Simulation summary

formula	space group	case	functional	result	expt.
Hf4AlC2Te	P-6m2	neutral Al-on-Hf antisite (site 1 of 2), 32-atom cell, from the pure elements	PBEsol	E_form 2.47 eV	-
rock-salt strontium sulfide	Fm-3m, #225	-	vdW-DF	ΔH_f -2.55 eV/atom	formation enthalpy -472.4 kJ/mol (298 K)
NaCl-type cerium monoxide (110)	-	12.2 Å thick film	HSE06	density of states within about 0.2 eV of the Fermi energy 0.595 states/eV per atom	-
YAgAl	P31m, #157	neutral aluminum self-interstitial, 54-atom supercell	PBEsol	density of states within about 0.4 eV of the Fermi energy 0.551 states/eV per atom	-
Ca2CdI6	P-31m, #162	two-dimensional structure, 4-layer-thick film	r2SCAN+rVV10	ionization energy 6.84 eV	-
lead iodide	P3m1, #156	two-dimensional structure, 1L	rVV10	electron affinity 4.01 eV	-
CoPd2Al3	P4/mmm, #123	-	PBEsol+DMFT	max. long-lived d moment (PM state) 0.325 μ_B; largest equal-time local magnetic moment of any d shell 1.352 μ_B	-
LiAgC2	P-6m2, #187	-	PET-OMAD-S (machine-learned potential)	mean atomic volume 16.1 Å³/atom	-
Hf2Ti2VN5	R-3m, #166	-	PBEsol	density of states within about 0.4 eV of the Fermi energy 0.477 states/eV per atom	-
MgCd2HgTe4	-	(11-20)-oriented film, around 9 Å in thickness	HSEsol	computed min. direct gap 2.053 eV	-
Hf2Ti2SSe7	P3m1	neutral Ti-on-Hf antisite (next to 3 S and 3 Se), 36-atom cell	LDA	density of states within about 0.4 eV of the Fermi energy 0.335 states/eV per atom	-
W8Mo	I4/mmm	-	PBEsol	mean atomic volume 15.7 Å³/atom	-